Simulation summary

## orthorhombic GaIn2TlTe4 (#23)
r2SCAN+rVV10 results
E_form: -0.41 eV atom⁻¹

## triclinic GaFeBi2O6 (#1)
r2SCAN+U results
E_form: -1.64 eV atom⁻¹

## SrPtGe (P213)
r²SCAN results
E_form: -1.00 eV atom⁻¹

## tetragonal InSc (#123)
r²SCAN results
E_form: -0.56 eV atom⁻¹

## trigonal CrScTeO6 (#150)
r²SCAN results
E_form: -2.28 eV atom⁻¹

## monoclinic TlPt2Sb3 (#6)
r²SCAN results
E_form: -0.38 eV atom⁻¹

## trigonal AgCuSr6 (#163)
r²SCAN results
E_form: -0.04 eV atom⁻¹

## RuNbO4 (C2/m)
r²SCAN results
E_form: -2.06 eV atom⁻¹

## orthorhombic Ir2Sc7Te2 (#44)
r²SCAN results
E_form: -0.98 eV atom⁻¹

## rhombohedral TaZr3C3N (#160)
r²SCAN results
E_form: -1.21 eV atom⁻¹

## tetragonal Sc2N (#141)
r²SCAN results
E_form: -1.40 eV atom⁻¹

## rhombohedral HfMgBr6 (#146)
r2SCAN+U results
E_form: -1.65 eV atom⁻¹

## orthorhombic Zn2SrO3 (#71)
r²SCAN results
E_form: -2.06 eV atom⁻¹

## HgCdO2 (C2/m)
r2SCAN+rVV10 results
E_form: -0.89 eV atom⁻¹

## Co3Ga (P63/mmc)
r²SCAN results
E_form: -0.01 eV atom⁻¹

## monoclinic Pd13Te2 (#12)
r²SCAN results
E_form: -0.15 eV atom⁻¹